Computed values

TlFe₂S₂ (space group Cmcm) was studied in r2SCAN shifted to the HSE06 gap, where its refractive index at long wavelengths equals 3.35, its electronic permittivity equals 11.2, its refractive index at 589 nm equals 3.75, its birefringence at long wavelengths equals 0.840, its birefringence at 589 nm equals 0.975 and its onset of direct absorption at 1 per μm equals 1.30 eV.
Ca2NiRuSn4 (space group Amm2) was studied in r2SCAN meta-GGA, where its field gradient Vzz (Ni) equals 3.01 ×10²¹ V/m², its field gradient's asymmetry (Ni) equals 0.59, its quadrupole coupling size (Ni) equals 11.8 MHz, its highest NQR line (Ni) equals 6.23 MHz, its field gradient Vzz (Ru) equals -3.92 ×10²¹ V/m² and its field gradient's asymmetry (Ru) equals 0.89.
Within r2SCAN meta-GGA, TaPt₆Cu (space group P4/mmm) is found to have a colour CIELAB (L*) of 84, a colour CIELAB (a*) of -3, a colour CIELAB (b*) of -1 and a colour CIELAB (C*) of 3.
Within r2SCAN meta-GGA, Ni2N (space group P4/mmm) is found to have an interband ε2 (3 eV) of 13 and an interband ε2 (5 eV) of 5.7.
Within r2SCAN meta-GGA, NdOs₄As₁₂ (space group Im-3) is found to have a shear modulus of 88.6 GPa, a Young's modulus of 221 GPa, a Poisson ratio of 0.25, a density of 9.53 g/cm³, a hydrostatic bulk modulus of 145 GPa and a universal anisotropy index of 0.07.
Within r2SCAN meta-GGA, CrFe₂Pd₈ (space group C2/m) is found to have a mean Bader charge (Cr) of 1.00 e, a mean Bader charge (Fe) of 0.80 e and a mean Bader charge (Pd) of -0.33 e.
MnWF6 (space group R-3) was studied in r2SCAN+U shifted to the HSE06 gap, where its refractive index at long wavelengths equals 1.58, its electronic permittivity equals 2.50, its refractive index at 589 nm equals 1.61, its birefringence at long wavelengths equals 0.017, its birefringence at 589 nm equals 0.039 and its onset of direct absorption at 1 per μm equals 2.21 eV.
Tl₂SnF₆ (space group P-3m1) was studied in r2SCAN meta-GGA, where its bulk over shear modulus equals 2.84, its longitudinal sound speed equals 2.63 km/s, its transverse sound speed equals 1.29 km/s, its mean sound speed equals 1.45 km/s, its Debye temperature equals 168 K and its minimum lattice thermal conductivity equals 0.44 W/(m K).
VAl (space group P2₁/m) was studied in r2SCAN meta-GGA, where its calculated band gap equals 0.00 eV.
Ca₃Pd₇In₂ (space group R-3m) was studied in r2SCAN meta-GGA, where its states at the Fermi level equals 0.40 per eV per atom.
Within r2SCAN meta-GGA, TiMnRhIr (space group F-43m) is found to have a unscreened plasma energy of free electrons of 2.82 eV, a lowest plasmon of 10.47 eV, a sunlight absorbed by an opaque piece of 42 %, a daylight through a 10 nm film of 16 % and a mean interband ε2 from 800 to 2500 nm of 39.
Sc₅CS₅ (space group C2/m) was studied in r2SCAN meta-GGA, where its bulk modulus equals 98 GPa.
Within HSE06 hybrid DFT, Li4Mn3Sb(PO4)4 (space group P1) is found to have a calculated least direct gap of 3.38 eV and a calculated band gap with spin-orbit coupling of 2.23 eV.
ZrSn₂F₈ (space group C2/m) was studied in r2SCAN+rVV10, where its volume equals 16.7 Å³ per atom.
Within r2SCAN+rVV10, TlIrO₃ (space group R-3) is found to have a states at the Fermi level per eV per atom of its element (Tl 6s) of 0.029, a states at the Fermi level per eV per atom of its element (Tl 6p) of 0.024, a states at the Fermi level per eV per atom of its element (Ir 5d) of 0.65 and a states at the Fermi level per eV per atom of its element (O 2p) of 0.17.
EuEr₂S₄ (space group Pnma) was studied in r2SCAN meta-GGA, where its volume equals 23.5 Å³ per atom.